Simulation summary

With r²SCAN, we obtain for an additional N atom in a-TiSi (in one cell, at the most stable site, with nearby atoms Si 1.86, Ti 2.00, Ti 2.09, Ti 2.14, Ti 2.17, Ti 2.45 Å away) (remark: a learned potential made the glass) a vibrational frequency ν_min of N (lowest of 3 modes, fixed host) of 357 cm-1, a rigid-host ν_vib(N) for the middle of the three modes of 524 cm-1 and a highest of the three N vibrational frequencies with host atoms fixed of 575 cm-1.